Mn1 S3 Zr1 (P21/m, #11); DFT (r2SCAN); highest phonon frequency: 381 cm-1; highest longitudinal phonon frequency at gamma: 374 cm-1; mean phonon frequency: 213 cm-1; Debye temperature of the mean phonon frequency: 408 K; widest phonon gap: 0 cm-1; zero point energy: 39.5 meV/atom
Ge1 In1 Mo1 O6 (P42nm, #102); r2SCAN+U and HSE06 (remark: signs depend on the cell's orientation); piezoelectric stress coefficient (e15): 0.72 C/m²; piezoelectric stress coefficient (e31): -0.03 C/m²; piezoelectric stress coefficient (e33): -0.51 C/m²